First-principles data

bare TiN(100), C atom (bonded to 3 H and N; one of 2 alike) of intact adsorbed SiH3(NMe2), coverage 0.86 per nm² | r²SCAN+rVV10 | shortest C-H bond distance: 1.09 Å | largest bonded C–H distance: 1.10 Å | internuclear distance of the carbon-nitrogen bond: 1.47 Å | height h above the top non-H atom of the adsorbate-free slab: 3.0 Å
bare InN(11$\bar{2}$0), reaction C3H8(g) → CH(CH3)2* + H* (dissociative adsorption; CH(CH3)2 goes to the In atom and H to the N atom) at two bonded surface atoms (bare In and bare N), lateral cell area of 1.40 nm² | HSE06-D3(BJ)//r²SCAN+rVV10 (remark: not checked against measurements) | E$_{ads}$ before reaction (negative = bound): -0.57 eV | reaction energy at the most stable site found, from separated reactants to product: -1.19 eV
bare Cu(111) facet, reaction GeH4 → GeH3* + H* (dissociative adsorption), lateral cell area of 0.88 nm² | r²SCAN+rVV10 | zero-point energy correction to the adsorption energy before reaction: -0.02 eV | change in zero-point energy from the separated reactants to the product: -0.04 eV
ScF3(100) at its fivefold site, reaction Sc(CH3COO)2* + F* → Sc vacancy + ScF(CH3COO)2(g) at a top Sc atom (originally bonded to 5 F), 1.62 nm² cell | RPBE//r²SCAN+rVV10 (remark: not checked against measurements; a state may be metastable; includes a rearrangement of the surface; the vacancy's form may be peculiar to r2SCAN+rVV10) | E$_{des}$ of the etch product: 3.98 eV
bulk ZnO (P63mc) in which lead occupies 2.78% of the zinc positions (impurity density 1.2×10²¹ cm⁻³), periodic neutral impurities, r2SCAN lattice of the undoped host, spin-orbit coupling neglected | LAK on r²SCAN geometries (remark: not checked against measurements) | conduction-band velocity normalised to the undoped value, after correction for supercell folding, at the energy to which one electron per dopant would fill the band: 0.93 | unfolded conduction band (CB) weight at the Fermi level for an electron density equal to the dopant density: 81 % | proportion of conduction-band wavefunction weight on Pb sites at E$_{F}$ assuming one electron per dopant: 3.3 % | contribution of the replaced host atom to the conduction band before doping, at the Fermi level for one electron per dopant: 1.2 %
bixbyite indium oxide [Ia$\bar{3}$, cubic], magnesium–molybdenum defect pair (Mg$_\text{In}$–Mo$_\text{In}$), charge +1, spin 1/2, on the In site with 6 O at a mean 2.18 Å and the In site with 6 O at a mean 2.19 Å, about C1 symmetry, nucleus: In with 6 O at 2.10 to 2.39 Å, 3.39 Å from the atom with the most spin | PBEsol on HSE06 geometries | indium-115 quadrupole coupling constant eQV_zz/h: -97.9 MHz | spin density integrated over the atom's Voronoi cell: 0.002 electrons
periclase (magnesium oxide), gallium–nitrogen defect pair (Ga$_\text{Mg}$–N$_\text{O}$), charge -1, spin 1/2, about C4v symmetry, nucleus: Mg with 1 N at 2.08 Å and 5 O at 2.12 to 2.13 Å, 3.98 Å from the atom with the most spin | HSE06 (remark: this charge is never the stable one; the isotropic part lacks core polarization) | smallest-magnitude principal value of the ²⁵Mg hyperfine tensor: -7.92 MHz | ²⁵Mg HFC principal component A$_{ii}$ (middle in magnitude): -7.92 MHz | largest-magnitude principal value of the ²⁵Mg hyperfine tensor: -8.92 MHz
amorphous Ga-Zn mixed oxide with a molar Ga-to-Zn ratio of 1:5, Zn atom (bonded to 4 O; 2.93 Å from the defect) at interstitial H (charge -1; as a hydroxyl; nearest metals Zn at 2.3 Å, Zn at 2.4 Å, Zn at 2.5 Å, Ga at 2.5 Å and Zn at 2.7 Å) | r2SCAN (remark: not checked against measurements; a learned potential made the glass; metals trap two of the electrons, and in HSE06 such forms are almost never as stable as charge +1; includes a lasting rearrangement of the glass; without the cell's charged background, about 0.2 eV higher per unit of positive charge; with the core hole its sign may differ) | initial-state Zn 1s core-level shift (CLS) from the mean Zn binding energy in the defect-free film: 0.01 eV | Zn 1s binding energy shift in the initial-state approximation, relative to the same atom without the defect: -0.11 eV
uncovered Co(0001) surface, etch step SF6(g) → F (on 3 Co) + SF5 (on 2 Co), where the SF5 is held only through its F, with no bond from its S to the surface (SF6 breaking its S-F bond), A = 0.84 nm² per surface cell | RPBE//r²SCAN+rVV10 (remark: not checked against measurements; a lower path may exist) | activation energy E$_{a}$, referenced to the adsorbed state: 0.50 eV | E$_{TS}$ relative to the separated reactants: 0.68 eV | activation energy of the reverse reaction: 2.30 eV | overall activation barrier (maximum energy increase from any state to a subsequent one): 0.68 eV
TiO$_{2}$(101) (anatase, clean surface), surface O atom (bonded to 2 Ti, and to Si of the adsorbate; level with the adsorbate-free surface's top heavy atom; one of 2 alike) beside the adsorbed product of the step SiH3* → SiH2* + H* (earlier: SiH3(NiPr2) dissociates at its bond to NiPr2), coverage 0.86 × 10¹⁴ cm⁻² | r²SCAN ΔSCF on r²SCAN+rVV10 geometries (remark: its lab check passed, but had no case like this; the product may have lower forms) | BE(O 1s) relative to E$_{vac}$ of the surface prior to adsorption (single-line experimental calibration): 536.48 eV | ΔE$_{B}$(O 1s) relative to the substrate line: 0.90 eV | O 1s initial-state shift vs. the substrate line: 0.09 eV | core-hole screening contribution to the O 1s BE shift relative to the substrate signal: 0.81 eV
M-phase (P21/c) ZrO$_{2}$ (001) film with 6 layers of metal ions and vacuum on both sides, 2x1 cell, bare film, Dy-doped at 2 Zr sites with 1 O vacancy, cell area 54 Å², dopants in the 2nd cation layer | r²SCAN+rVV10 (remark: not checked against measurements; includes a lasting rearrangement of the host) | ⟨ECoN⟩ of Dy: 6.0 | average bond length around dysprosium: 2.287 Å | avg. Dy partial charge (Bader): 2.13 e | shortest interatomic distance d(Dy–Dy): 4.85 Å | shortest Dy–V_O distance: 2.10 Å | mean change in the vectors of bonds distant from the dopant sites: 0.02 Å
amorphous Ga-Zn mixed oxide with a molar Ga-to-Zn ratio of 5:1, O atom (bonded to 2 Ga and 1 Zn; 2.34 Å from the defect) at an O vacancy (charge 0; the missing O was bonded to 3 Ga; nearest metals Ga at 1.2 Å, Ga at 1.7 Å, Ga at 2.6 Å, Ga at 3.1 Å and Ga at 3.1 Å) | r2SCAN (remark: not checked against measurements; a learned potential made the glass; includes a lasting rearrangement of the glass; with the core hole its sign may differ) | initial-state O 1s core-level shift (CLS) from the mean O binding energy in the defect-free film: -0.19 eV | O 1s binding energy shift in the initial-state approximation, relative to the same atom without the defect: 0.00 eV
gaseous Fe(iPr-amd)2, name: bis(N,N'-diisopropylacetamidinato)iron | G0W0@ωB97X-D3(BJ)//ωB97X-D3(BJ) (remark: not checked against measurements) | ionization energy of occupied level 31, counted from the highest, degenerate levels grouped: 13.8 eV | ionization energy of occupied level 32, counted from the highest, degenerate levels grouped: 14.0 eV | ionization energy of occupied level 33, counted from the highest, degenerate levels grouped: 14.4 eV | ionization energy of occupied level 34, counted from the highest, degenerate levels grouped: 14.4 eV | ionization energy of occupied level 35, counted from the highest, degenerate levels grouped: 14.9 eV | ionization energy of occupied level 36, counted from the highest, degenerate levels grouped: 15.1 eV
bare (111)-oriented aluminum surface, N atom (in NH2; bonded to 2 H, and to 2 Al of the surface; one of 2 alike) of the adsorbed product of the step N2H4 → NH2* + NH2* (N2H4 dissociates at its N-N bond), coverage 0.91 × 10¹⁴ cm⁻² | r²SCAN+rVV10 (remark: the product may have lower forms) | internuclear distance of the nitrogen-hydrogen bond: 1.02 Å | minimum adsorbate–substrate bond length d(N–Al): 1.99 Å | largest N(adsorbate)–Al(surface) bond distance: 2.00 Å | height h above the top non-H atom of the adsorbate-free slab: 1.7 Å
Al(CH$_{3}$)$_{2}$ClI* dissociating to Al(CH$_{3}$)$_{2}$I* + Cl* on Al/Cu-terminated η2-CuAl(001) (b < c < a) | harmonic transition-state theory on r²SCAN+rVV10//rev-vdW-DF2 (remark: the same calculation in rev-vdW-DF2 missed its lab check on barriers) | log10 k$_{f}$(200 °C) in s⁻¹: 5.5 | log10 k$_{f}$(300 °C) in s⁻¹: 6.7 | log10 k$_{f}$(400 °C) in s⁻¹: 7.6 | log10 of the site-normalized backward rate constant in s⁻¹ at unit coverages, 300 °C: 4.5
oxidation of the Ge–Si bond in the SiGe cluster model GeH$_{2}$(SiH$_{3}$)-SiH$_{3}$ by H$_{2}$O$_{2}$ in aqueous solution, c(etchant) = 1 mol dm⁻³, one-step oxidation, no extra explicit water molecules | r²SCAN-D4/SMD//B3LYP-D4 (remark: this method missed its lab check; the change with temperature is unreliable; another saddle is lower in this method; ωB97M-V's barriers for Ge and SiGe are far above those from measured etch rates) | log10 of the Eyring rate constant per bond (s⁻¹) at 80 °C and 1 M etchant: -11.3